| compound | space group | theory | result |
|---|---|---|---|
| Zr3Os2Hg2 | I4/mmm, tetragonal | DFT-r2SCAN | density 12.87 g cm⁻³; ΔE vs. competing phases 33 meV per atom; cohesive energy per atom 5.26 eV atom⁻¹; Fermi-level density of states 0.53 per eV per atom |
| SiTe2 | P2_1/c, monoclinic | HSE06+D3 | average volume per atom 30.7 Å³ per atom |